{"compound": "In4GaP3As2", "space_group": "Imm2", "method": "PET-OMAD-S (machine-learned potential)", "bulk elastic modulus [GPa]": 62}
{"compound": "monoclinic As3MoNb", "space_group": "No. 8", "method": "PET-OMAD-S (machine-learned potential)", "bulk elastic modulus [GPa]": 112}
{"compound": "cubic Cu5Ti", "space_group": "No. 216", "method": "HSE06", "bulk elastic modulus [GPa]": 136}
{"compound": "tetragonal Ag2RhZr", "space_group": "No. 139", "method": "SevenNet-0 (machine-learned potential)", "bulk elastic modulus [GPa]": 148}
{"compound": "KBiSSe", "space_group": "R3m", "method": "PBEsol", "bulk elastic modulus [GPa]": 38}
{"compound": "tetragonal AuCa5Pd4", "space_group": "No. 123", "method": "PBEsol", "bulk elastic modulus [GPa]": 62}
{"compound": "hexagonal Ge2Pd6S", "space_group": "No. 189", "method": "PBEsol", "bulk elastic modulus [GPa]": 173}
{"compound": "Ag3Cu2", "space_group": "P4/nmm", "method": "EAM (force field)", "bulk elastic modulus [GPa]": 113}
{"compound": "orthorhombic CuMn3O4", "space_group": "No. 69", "method": "SevenNet-l3i5 (machine-learned potential)", "bulk elastic modulus [GPa]": 94}
{"compound": "monoclinic HfSSe9Sn4", "space_group": "No. 8", "method": "PET-MAD-S 1.6+D3(BJ) (machine-learned potential)", "bulk elastic modulus [GPa]": 34}
{"compound": "monoclinic PtTe6V2", "space_group": "No. 12", "method": "rVV10", "bulk elastic modulus [GPa]": 38}
{"compound": "orthorhombic GaPd2Sc2", "space_group": "No. 71", "method": "SevenNet-0 (machine-learned potential)", "bulk elastic modulus [GPa]": 103}
{"compound": "tetragonal FeHfMgSc", "space_group": "No. 99", "method": "PBEsol", "bulk elastic modulus [GPa]": 76}
{"compound": "Au4Ag", "space_group": "C2/m", "method": "EAM (force field)", "remark": "doubtful", "bulk elastic modulus [GPa]": 157}
{"compound": "alpha-niobium subcarbide", "space_group": "No. 62", "method": "HSE06", "bulk elastic modulus [GPa]": 252}
{"compound": "orthorhombic H4Ra4STe", "space_group": "No. 65", "method": "r²SCAN", "bulk elastic modulus [GPa]": 32}
{"compound": "MgCu2SiS2Se2", "space_group": "Fmm2", "method": "PBEsol", "bulk elastic modulus [GPa]": 76}
{"compound": "orthorhombic Al4BaGa2", "space_group": "No. 65", "method": "PBEsol", "bulk elastic modulus [GPa]": 54}
{"compound": "tetragonal Hf2IrSi2", "space_group": "No. 127", "method": "PET-MAD-S 1.6 (machine-learned potential)", "bulk elastic modulus [GPa]": 159}
{"compound": "orthorhombic Al3CoHfNi2Zr2", "space_group": "No. 38", "method": "PBEsol", "bulk elastic modulus [GPa]": 152}
{"compound": "CuAl2Se3I", "space_group": "Cm", "method": "PET-OMat-S+D3(BJ) (machine-learned potential)", "bulk elastic modulus [GPa]": 43}
{"compound": "tetragonal AgBa2NRh", "space_group": "No. 123", "method": "optB88-vdW", "bulk elastic modulus [GPa]": 59}
{"compound": "Ta2MnFe", "space_group": "P4/mmm", "method": "MACE-MPA-0 (machine-learned potential)", "bulk elastic modulus [GPa]": 242}
{"compound": "tetragonal AgPS4Zn", "space_group": "No. 82", "method": "PET-OMat-S+D3(BJ) (machine-learned potential)", "bulk elastic modulus [GPa]": 39}
{"compound": "monoclinic AuPd6Sb2", "space_group": "No. 12", "method": "PET-OMat-S (machine-learned potential)", "bulk elastic modulus [GPa]": 94}
{"compound": "CaAuZn2Ga", "space_group": "Fmm2", "method": "PBEsol", "bulk elastic modulus [GPa]": 73}
{"compound": "tetragonal ordered YCd0.5Mg0.25Zn0.25AsO", "space_group": "No. 121", "method": "SevenNet-0 (machine-learned potential)", "bulk elastic modulus [GPa]": 67}
{"compound": "Zr2Nb2CN3", "space_group": "R3m", "method": "PBEsol", "bulk elastic modulus [GPa]": 289}
{"compound": "YZnPS", "space_group": "R-3m", "method": "rev-vdW-DF2", "bulk elastic modulus [GPa]": 48}
{"compound": "rhombohedral Au2CuSn", "space_group": "No. 160", "method": "PBEsol", "bulk elastic modulus [GPa]": 110}
{"compound": "cubic Be3Cr4Ru8Sn", "space_group": "No. 221", "method": "PBEsol", "bulk elastic modulus [GPa]": 262}
{"compound": "rhombohedral Hf3N3Zr", "space_group": "No. 160", "method": "SevenNet-0 (machine-learned potential)", "bulk elastic modulus [GPa]": 189}